Compound	Functional	Remark	Result
substrate-free 1L 1T-PtSe2 containing an intralayer Pt interstitial	dielectric-dependent range-separated hybrid r²SCAN	-	thermodynamically stable charge state with the Fermi level at mid-gap 0.00 e; largest stable q (signed) 1 e; minimum stable charge state -1 e
substitutional defect Nb_W in an unsupported 2H-WSe2 sheet one monolayer thick	dielectric-dependent range-separated hybrid r²SCAN	-	thermodynamically stable charge state with the Fermi level at mid-gap -1 e; largest stable q (signed) 0.00 e; minimum stable charge state -1 e
substitutional defect Zr_Mo in an unsupported 2H-MoSe2 sheet one monolayer thick	dielectric-dependent range-separated hybrid r²SCAN	-	thermodynamically stable charge state with the Fermi level at mid-gap -1 e; largest stable q (signed) 1 e; minimum stable charge state -2 e
H on N's site in free-standing monolayer h-BN	HSE06	-	thermodynamically stable charge state with the Fermi level at mid-gap 0.00 e; largest stable q (signed) 1 e; minimum stable charge state -1 e
Pd_S in free-standing monolayer 1T-SnS2	HSE06	a further charge may be stable	thermodynamically stable charge state with the Fermi level at mid-gap 0.00 e; largest stable q (signed) 2 e; minimum stable charge state 0.00 e
H_ad–W_Mo complex, free-standing 2H-phase MoS2 single layer	r²SCAN+rVV10	-	thermodynamically stable charge state with the Fermi level at mid-gap 1 e
Pt_S in free-standing monolayer 1T-PtS2	dielectric-dependent range-separated hybrid r²SCAN	-	thermodynamically stable charge state with the Fermi level at mid-gap 0.00 e; largest stable q (signed) 1 e; minimum stable charge state -1 e
N_Te/V_Te complex (vacancy on the opposite side of the layer) in free-standing monolayer 2H-MoTe2	HSE06	-	thermodynamically stable charge state with the Fermi level at mid-gap 0.00 e; largest stable q (signed) 1 e; minimum stable charge state -1 e
substitutional defect Ga_W in an unsupported 2H-WS2 sheet one monolayer thick	HSE06	a charge is only barely stable	thermodynamically stable charge state with the Fermi level at mid-gap 0.00 e; largest stable q (signed) 1 e; minimum stable charge state -2 e
Hf on Zr's site in free-standing monolayer 1T-ZrSe2	HSE06	-	thermodynamically stable charge state with the Fermi level at mid-gap 0.00 e; sole thermodynamically stable charge 0.00 e
In adsorbed on free-standing monolayer 1T-HfS2	HSE06	-	thermodynamically stable charge state with the Fermi level at mid-gap 1 e; largest stable q (signed) 1 e; minimum stable charge state 0.00 e
O2 on S's site in free-standing monolayer GaS	dielectric-dependent range-separated hybrid r²SCAN	-	thermodynamically stable charge state with the Fermi level at mid-gap 0.00 e; largest stable q (signed) 0.00 e; minimum stable charge state -1 e
tellurium vacancy in free-standing single-layer 2H-WTe2	HSE06	-	thermodynamically stable charge state with the Fermi level at mid-gap 0.00 e; largest stable q (signed) 0.00 e; minimum stable charge state -1 e
In-substitutional Si in freestanding ML InSe	HSE06	-	thermodynamically stable charge state with the Fermi level at mid-gap 1 e; largest stable q (signed) 1 e; minimum stable charge state 0.00 e
Se adatom on the S side of free-standing monolayer Janus 2H-WSSe	r²SCAN+rVV10	-	thermodynamically stable charge state with the Fermi level at mid-gap 0.00 e
an adatom of H on free-standing monolayer GeS (puckered)	dielectric-dependent range-separated hybrid r²SCAN	-	thermodynamically stable charge state with the Fermi level at mid-gap 1 e; largest stable q (signed) 1 e; minimum stable charge state -1 e
Au adsorbed on free-standing monolayer 1T-SnSe2	HSE06	-	thermodynamically stable charge state with the Fermi level at mid-gap 1 e; largest stable q (signed) 1 e; minimum stable charge state 0.00 e